crystal	theory	remark	log10 k_f(200 °C) in s⁻¹	log10 k_f(300 °C) in s⁻¹	log10 k_f(400 °C) in s⁻¹	log10(k_rev/s⁻¹) at 300 °C, per site at unit coverages	log10 of the reaction probability per incident gas molecule at 300 °C
elementary step *Al(CH3CH(CH2)CH3)2Br → *Al(CH3CH(CH2)CH3)Br + *CH3CH(CH2)CH3 over the Al-terminated Al3Ti (110) facet	harmonic transition-state theory on rev-vdW-DF2	this method missed its lab check on barriers; no saddle, as the path falls straight to the products	13.0	13.1	13.1	9.3	0.0